Computed values

Formula & Space group & Theory & Result \\
\hline
CsMn$_2$SbBr$_2$ & P222, no. 16 & r2SCAN & net moment 0.42 μB per atom \\
NiCr$_2$GeO$_6$ & R3, no. 146 & r2SCAN & shear modulus 118 GPa; Young's modulus 303 GPa \\